Computed values

Q: What does r2SCAN+U give for NaCu2AmF8 [I422]?
A: The average Bader volume of Na is 8.0 Å^3, the average Bader volume of Cu is 10.2 Å^3, the average Bader volume of Am is 16.6 Å^3 and the average Bader volume of F is 13.6 Å^3.

Q: What does r2SCAN+rVV10 give for C15H15NO2 [P-1]?
A: The average Bader volume of C is 9.7 Å^3, the average Bader volume of H is 6.0 Å^3, the average Bader volume of O is 16.3 Å^3 and the average Bader volume of N is 12.6 Å^3.

Q: What does r²SCAN give for LaCo2GaC [Cmcm]?
A: The average Bader volume of La is 19.4 Å^3, the average Bader volume of Co is 13.8 Å^3, the average Bader volume of Ga is 16.3 Å^3 and the average Bader volume of C is 12.4 Å^3.

Q: What does r²SCAN give for La2Rh12Sb7 [P-3]?
A: The average Bader volume of La is 21.1 Å^3, the average Bader volume of Rh is 18.4 Å^3 and the average Bader volume of Sb is 18.4 Å^3.

Task: estimate the r²SCAN result for Ti4InC2S [P-6m2].
Answer: average Bader volume of Ti 9.4 Å^3, average Bader volume of In 26.2 Å^3, average Bader volume of C 13.7 Å^3 and average Bader volume of S 18.7 Å^3

Q: What does r2SCAN+rVV10 give for Tl3PaS4 [Cmmm]?
A: The average Bader volume of Tl is 30.7 Å^3, the average Bader volume of Pa is 19.3 Å^3 and the average Bader volume of S is 28.5 Å^3.

Task: estimate the r²SCAN result for MoNi9Zn2 [P4/mmm].
Answer: average Bader volume of Mo 12.6 Å^3, average Bader volume of Ni 11.2 Å^3 and average Bader volume of Zn 10.6 Å^3

Q: What does r²SCAN give for ZrNbAu [P4/nmm]?
A: The average Bader volume of Zr is 15.1 Å^3, the average Bader volume of Nb is 20.6 Å^3 and the average Bader volume of Au is 22.0 Å^3.

Q: What does r2SCAN+U give for Ba3Ti3O8 [P-1]?
A: The average Bader volume of Ba is 21.9 Å^3, the average Bader volume of Ti is 9.5 Å^3 and the average Bader volume of O is 13.0 Å^3.

Q: What does r²SCAN give for Sr2Ag3Zn2 [C2/m]?
A: The average Bader volume of Sr is 21.2 Å^3, the average Bader volume of Ag is 26.8 Å^3 and the average Bader volume of Zn is 21.4 Å^3.

Task: estimate the r²SCAN result for EuNi5As3 [Cmcm].
Answer: average Bader volume of Eu 19.0 Å^3, average Bader volume of Ni 12.0 Å^3 and average Bader volume of As 17.6 Å^3

Q: What does r²SCAN give for PaCoP [P-3m1]?
A: The average Bader volume of Pa is 19.4 Å^3, the average Bader volume of Co is 13.1 Å^3 and the average Bader volume of P is 16.9 Å^3.

Task: estimate the r²SCAN result for Cs2Mo4O13 [P-1].
Answer: average Bader volume of Cs 36.4 Å^3, average Bader volume of Mo 9.4 Å^3 and average Bader volume of O 16.4 Å^3

Task: estimate the r²SCAN result for Sr2Zn3AlSn4 [P-4m2].
Answer: average Bader volume of Sr 20.9 Å^3, average Bader volume of Zn 19.7 Å^3, average Bader volume of Al 15.9 Å^3 and average Bader volume of Sn 32.7 Å^3

Task: estimate the r²SCAN result for BaHo2ZnO5 [Pnma].
Answer: average Bader volume of Ba 22.6 Å^3, average Bader volume of Ho 12.6 Å^3, average Bader volume of Zn 9.3 Å^3 and average Bader volume of O 13.1 Å^3

Q: What does r²SCAN give for MnPdTe [F-43m]?
A: The average Bader volume of Mn is 13.9 Å^3, the average Bader volume of Pd is 20.0 Å^3 and the average Bader volume of Te is 29.1 Å^3.

Task: estimate the r²SCAN result for AuZn2Sn [Cm].
Answer: average Bader volume of Au 24.6 Å^3, average Bader volume of Zn 15.3 Å^3 and average Bader volume of Sn 23.8 Å^3

Q: What does r2SCAN+rVV10 give for RbNaTl2Br8 [I-4]?
A: The average Bader volume of Rb is 26.7 Å^3, the average Bader volume of Na is 10.9 Å^3, the average Bader volume of Tl is 22.4 Å^3 and the average Bader volume of Br is 39.8 Å^3.

Q: What does r²SCAN give for La2NiHfS5 [Cmc2_1]?
A: The average Bader volume of La is 20.1 Å^3, the average Bader volume of Ni is 12.4 Å^3, the average Bader volume of Hf is 12.8 Å^3 and the average Bader volume of S is 24.1 Å^3.

Q: What does r2SCAN+rVV10 give for Cs2TlScBr6 [R-3]?
A: The average Bader volume of Cs is 41.7 Å^3, the average Bader volume of Tl is 30.5 Å^3, the average Bader volume of Sc is 10.3 Å^3 and the average Bader volume of Br is 41.1 Å^3.

Q: What does r2SCAN+U+rVV10 give for WF5 [C2/c]?
A: The average Bader volume of W is 9.6 Å^3 and the average Bader volume of F is 14.5 Å^3.

Task: estimate the r²SCAN result for LaIr2Zn2 [P4/mmm].
Answer: average Bader volume of La 20.3 Å^3, average Bader volume of Ir 22.9 Å^3 and average Bader volume of Zn 14.2 Å^3

Task: estimate the r2SCAN+rVV10 result for BiHfSe [P3m1].
Answer: average Bader volume of Bi 35.8 Å^3, average Bader volume of Hf 15.4 Å^3 and average Bader volume of Se 29.4 Å^3

Q: What does r²SCAN give for La4Cu3Al [Pmm2]?
A: The average Bader volume of La is 27.3 Å^3, the average Bader volume of Cu is 24.3 Å^3 and the average Bader volume of Al is 26.1 Å^3.